According to DD-PBE0 on HSE06 geometries, a pair made of substitutional N on the O site and substitutional N on the O site in monoclinic ZrO2 (space group P2_1/c, no. 14) (charge +2, spin 1, on the O site with 3 Zr at a mean 2.09 Å and the O site with 3 Zr at a mean 2.09 Å, about C1 symmetry, nucleus: Zr with 6 O at 2.08 to 2.26 Å and 1 N at 2.29 Å, 3.04 Å from the atom with the most spin) (remark: the ground state is unsure; the isotropic part is numerically unsure by about 3 MHz; the isotropic part lacks core polarization) has a ⁹¹Zr Fermi contact term A_iso of -22.4 MHz.